1. cubic ScRuIn3 in Pm-3m, #221: r2SCAN meta-GGA K_0 106 GPa
2. monoclinic In5S5Cl in P2_1/m, #11: r2SCAN meta-GGA K_0 38 GPa
3. monoclinic PbNi3(P2O7)2 in P2_1/c, #14: r²SCAN+U K_0 107 GPa
4. IrZnGa2 in Cmcm: r2SCAN meta-GGA K_0 137 GPa
5. TiSnSe in P4/nmm: r2SCAN meta-GGA K_0 93 GPa
6. triclinic CrNb3Se6 in P1, #1: r2SCAN meta-GGA K_0 63 GPa
7. orthorhombic Mo2Cr in Cmcm, #63: r2SCAN meta-GGA K_0 210 GPa
8. Ni2ZrSb in P63/mmc: r2SCAN meta-GGA K_0 159 GPa
9. rhombohedral ZnSe in R3m, #160: r2SCAN meta-GGA K_0 65 GPa; vs experiment: ZnSe (zincblende, F-43m): bulk modulus = 62.4 GPa
10. filled skutterudite CeRu4As12: r2SCAN meta-GGA K_0 137 GPa
11. Mo3Al4Ge2 in C2: r2SCAN meta-GGA K_0 169 GPa
12. rhombohedral ScTi2Zn9 in R-3m, #166: r2SCAN meta-GGA K_0 107 GPa
13. AgAuSe in C2/m: r2SCAN meta-GGA K_0 32 GPa
14. Mg6Ir in Cmcm: r2SCAN meta-GGA K_0 57 GPa
15. monoclinic Ge3Se4 in C2/m, #12: r2SCAN meta-GGA K_0 51 GPa
16. cubic Fe3Co5 in Im-3m, #229: r2SCAN meta-GGA K_0 202 GPa
17. orthorhombic CaCu3Al2 in Cmmm, #65: r2SCAN meta-GGA K_0 94 GPa
18. trigonal La6MnGe2S14 in P3, #143: r2SCAN meta-GGA K_0 64 GPa
19. tetragonal Y2Pd4InSi3 in P-4m2, #115: r2SCAN meta-GGA K_0 131 GPa
20. pyrochlore Yb2Ge2O7: r2SCAN meta-GGA K_0 221 GPa
21. orthorhombic MnCoGe in Ima2, #46: r2SCAN meta-GGA K_0 148 GPa
22. rhombohedral Mg5Ag5Zn2 in R-3m, #166: r2SCAN meta-GGA K_0 70 GPa
23. tetragonal VFe2Pt in P4/mmm, #123: r2SCAN meta-GGA K_0 182 GPa
24. trigonal TlTa3O6(SeO3)2 in P-3m1, #164: r2SCAN meta-GGA K_0 64 GPa
25. monoclinic Ba3PTe in P2_1/m, #11: r²SCAN+rVV10 K_0 28 GPa
26. tetragonal ordered NbW0.8Mo0.2 in P4/mmm, #123: r2SCAN meta-GGA K_0 240 GPa
27. tetragonal AlCrIrO6 in P4_2nm, #102: r²SCAN+U K_0 242 GPa
28. hexagonal BaAg4In6 in P-6m2, #187: r2SCAN meta-GGA K_0 57 GPa
29. tetragonal CaYPd6 in P4/mmm, #123: r2SCAN meta-GGA K_0 120 GPa
30. cubic Ba2YHfO6 in Fm-3m, #225: r2SCAN meta-GGA K_0 128 GPa
31. SrCu2GeSe4 in Ama2: r2SCAN meta-GGA K_0 47 GPa
32. cubic PbS2 in Pa-3, #205: r²SCAN+rVV10 K_0 49 GPa